Computed values

AgAl5 (P4/mmm), Ga substituting for Al (site 1 of 3), 1 in 20 | AM05 (remark: doubtful: it includes the strain energy of another functional's geometry) | substitution energy E_sub: 0.04 eV
intermetallic Ca2Rh3Al (R-3m), Zn(Al) defect, 1/4 substitution | MACE-MPA-0 (machine-learned potential) | substitution energy E_sub: 0.89 eV
orthorhombic ZnSiN2 (Pna21), Rh(Zn) defect, 1/8 substitution | HSE06 (remark: doubtful: it includes the strain energy of another functional's geometry) | substitution energy E_sub: 2.98 eV
HfGeO4 (P-421m), Sb(Ge) defect, 1/4 substitution | r2SCAN+D3(BJ)-ATM | substitution energy E_sub: 2.05 eV
Fe4GaAl5 (P4/mmm), Zn substituting for Ga, 1 in 4 | r2SCAN (remark: doubtful) | substitution energy E_sub: -1.02 eV
HfTe5 (hafnium telluride) (Cmcm), Na(Hf) defect, 1/6 substitution | rev-vdW-DF2 | substitution energy E_sub: 2.46 eV
hexagonal perovskite Ba5Nb4O15, Ca(Nb) defect (3-fold site), 1/4 substitution | r2SCAN | substitution energy E_sub: 7.23 eV
Ti3WAl2C2 (titanium tungsten aluminum carbide) (P3m1), Zr(Ti) defect (site 2 of 3), 1/12 substitution | MACE-MPA-0 (machine-learned potential) | substitution energy E_sub: 0.66 eV
TeO2 (C2/c), Fe(Te) defect, 1/8 substitution | r2SCAN+rVV10 (remark: doubtful) | substitution energy E_sub: 0.57 eV
Zr3InN (zirconium indium nitride) (Cmcm), C(N) defect, 1/6 substitution | HSE06 | substitution energy E_sub: 1.61 eV
FeNiAs (iron nickel arsenide) (P-62m), Pt(Ni) defect, 1/9 substitution | r2SCAN (remark: not the ground state; doubtful) | substitution energy E_sub: 0.21 eV
PuPt5 (F-43m), Pd substituting for Pt (6-fold site), 1 in 20 | PBEsol (remark: not the ground state) | substitution energy E_sub: 0.17 eV
La2Pd3ZnGe4 (lanthanum palladium zinc germanide) (C222), Sn(Ge) defect (site 2 of 3), 1/12 substitution | HSE06 (remark: doubtful: it includes the strain energy of another functional's geometry) | substitution energy E_sub: 0.20 eV
titanite-type CaGe2O5 (C2/c), Sn(Ca) defect, 1/4 substitution | HSE06 | substitution energy E_sub: 5.41 eV
La2Ni4GeP3 (P-4m2), Si(Ge) defect, 1/4 substitution | LDA (remark: doubtful: it includes the strain energy of another functional's geometry) | substitution energy E_sub: -0.39 eV
Si (Ia-3), Zn(Si) defect, 1/64 substitution | N12 (remark: doubtful: the cells may differ in a second way, such as a distortion that only some of them made, so their differences needn't come from the stated change) | substitution energy E_sub: 0.30 eV
AuSnSb (F-43m), Ge substituting for Sb, 1 in 8 | r2SCAN+SOC | substitution energy E_sub: 0.25 eV
MgLaRhSi2 (magnesium lanthanum rhodium silicide) (I-4m2), Sb(Si) defect, 1/10 substitution | r2SCAN+SOC | substitution energy E_sub: -0.24 eV
V (Im-3m), Ni substituting for V, 1 in 32 | r2SCAN | substitution energy E_sub: -0.53 eV
ZrTi5C6 (zirconium titanium carbide) (P-3m1), B(C) defect (site 1 of 3), 1/24 substitution | PET-OMAD-S (machine-learned potential) | substitution energy E_sub: 1.38 eV
Pd20Te7 (R-3), B substituting for Te (12-fold site), 1 in 7 | HSE06 | substitution energy E_sub: 2.31 eV
GaP (P42/mnm), Se substituting for P, 1 in 16 | LDA (remark: doubtful: it includes the strain energy of another functional's geometry) | substitution energy E_sub: 0.47 eV
YAuOSe (Cmme), N(O) defect, 1/8 substitution | r2SCAN | substitution energy E_sub: 4.70 eV
zinc-blende GaSb (F-43m), Pt substituting for Ga, 1 in 16 | HSE06 (remark: doubtful) | substitution energy E_sub: 1.13 eV
Mg2SiO4 (Cmc21), Y(Mg) defect (4-fold site), 1/12 substitution | r2SCAN | substitution energy E_sub: 2.08 eV
BiAs2S4 (P1), Ge substituting for Bi (site 1 of 2), 1 in 4 | HSE06 (remark: doubtful: it includes the strain energy of another functional's geometry) | substitution energy E_sub: 0.52 eV
PdTe5 (P2/m), Pb substituting for Pd, 1 in 4 | PBEsol | substitution energy E_sub: 1.10 eV
L12 MnNi3 (Pm-3m), Ru substituting for Ni, 1 in 24 | PBEsol | substitution energy E_sub: 0.38 eV
MgLaRhGe2 (magnesium lanthanum rhodium germanide) (I-4m2), Ba(La) defect, 1/5 substitution | OFR2 (remark: doubtful: it includes the strain energy of another functional's geometry) | substitution energy E_sub: 1.51 eV
β-V2O5 (P21/m), Br(O) defect (site 5 of 5), 1/20 substitution | rVV10 | substitution energy E_sub: 4.86 eV
Mg2SeI2, Te(Se) defect in a sheet, 1/7 substitution | PBEsol | substitution energy E_sub: 0.89 eV
GdAlO3 perovskite (Pnma), Si(Al) defect, 1/8 substitution | SevenNet-l3i5 (machine-learned potential) | substitution energy E_sub: 2.44 eV